Compound; Space group; Case; experimental value; Theory; Remark; Result
YPd2Sn2; P4/nmm; -; -; DFT-PBEsol; -; B0 106 GPa
shcherbinaite (V2O5); -; -; band gap 2.3 eV; HLE17; -; "theoretical largest spacing between adjacent energy levels near the Fermi level 1.871 eV; theoretical ε(lowest unoccupied) − ε(highest occupied) 1.871 eV"
(0 0 1)-oriented LuNbO4 surface; #12; 13.5 Å thick film; -; DFT-r2SCAN; -; theoretical Eg 3.58 eV
Rh5Ni4; #139; -; -; DFT-PBEsol; -; magnetization M 0.37 μ_B/atom
TaW3S5Se3; #6; vanadium atom occupying a W lattice site (next to 2 S and 4 Se), 1 of 6 replaced; -; HSE06+D3(BJ); -; average DOS within approximately ±0.4 eV of the Fermi level 0.167 states/eV per atom
Si7C5Ge2; I-4m2; -; -; DFT-PBEsol; -; average DOS within approximately ±0.4 eV of the Fermi level 0.194 states/eV per atom
(10-10)-oriented Sc3PtZn3Si2 surface; #189; 22.5 Å thick film; -; DFT-r2SCAN; -; surface energy 1.63 J/m^2
TaIrNiZn; I-4m2; Cu substituting for Ir, 1 in 8; -; DFT-HSE06; -; average DOS within approximately ±0.4 eV of the Fermi level 0.272 states/eV per atom
Cu2GeSe2Te; Imm2; -; -; DFT-PBEsol; -; average DOS within approximately ±0.2 eV of the Fermi level 0.087 states/eV per atom
(1 0 0)-oriented Hf3Zr2Ti2N7 surface; #12; 9.8 Å thick film; -; DFT-HSE06; doubtful: it includes the strain energy of another functional's geometry; surface energy 2.06 J/m^2
ordered In0.25Al0.75P0.5As0.5; #156; neutral As vacancy defect (next to 3 Al and 1 In), 72 atoms/cell; -; DFT-r2SCAN; -; "average nearest-neighbor outward relaxation at the defect site -0.185 angstrom; max. displacement of host atoms 0.651 angstrom"
6H-ZnS; -; Zr atom occupying a Zn lattice site (site 3 of 3), 1 of 18 replaced; undoped ZnS (6H, P63mc): band gap 3.84 eV; RS-DDH; -; "theoretical largest spacing between adjacent energy levels near the Fermi level 2.466 eV; theoretical ε(lowest unoccupied) − ε(highest occupied) 0.648 eV"
Mg2MnBr6; #162; -; -; DD-RSH-CAM; -; magnetization M 0.56 μ_B/atom
(1 1 1)-oriented Zr6In2N surface; #225; 15.4 Å thick film; -; DFT-HSE06; doubtful: it includes the strain energy of another functional's geometry; surface energy 1.70 J/m^2
YSc6Se7S; P-4m2; middle pair; -; AM05; doubtful: it includes the strain energy of another functional's geometry; E(pair) − E(isolated defects) 0.252 eV
HfZr2Se2Te4; #8; isolated sheet, N = 2 layers; -; DFT (LDA); -; theoretical Eg 0.00 eV
Cr3HfTi2N6; #156; neutral N vacancy defect (site 4 of 6), 48-atom supercell, referenced to the pure elements; -; SevenNet-l3i5 (machine-learned potential); -; E_form 1.28 eV
PdZn3; #12; neutral Zn vacancy defect (site 3 of 3), supercell size: 32 atoms, chemical potential limit: Pd-rich; -; r²SCAN+rVV10; doubtful; E_form 0.43 eV
RuCu3Al8; #21; neutral Cu vacancy defect (site 3 of 3), 36 atoms/cell; -; vdW-DF-cx; -; average DOS within approximately ±0.4 eV of the Fermi level 0.420 states/eV per atom
Hf4ZnInC2; P-6m2; Cd substituting for In, 1 in 4; -; r²SCAN+SOC; -; average DOS within approximately ±0.4 eV of the Fermi level 0.461 states/eV per atom
Sr2Sb; I4/mmm; (100) surface, 4.9 Å film; -; WC; -; theoretical Eg (direct) 0.327 eV
ordered Rb0.5Li0.5HBrCl; #5; -; -; AM05; -; formation energy referenced to the I222 phases of RbLiH2Cl4 and RbLiH2Br4 -2.556 meV/atom
ordered ZnS0.4Se0.6; #8; As atom occupying a Se lattice site (site 2 of 3), 1 of 9 replaced; -; DFT-PBEsol; -; "a-axis length 6.735 angstrom; b-axis length 3.890 angstrom; cell length c 16.19 angstrom; mean distance between the dopant and its 4 nearest neighbours 2.381 angstrom; ΔV_atom/V_atom -0.130 %"
ordered UNI0.5Cl0.5; #99; -; -; DFT-r2SCAN; doubtful; "average DOS within approximately ±0.4 eV of the Fermi level 0.611 states/eV per atom; degree of spin polarisation around EF 99.84 %"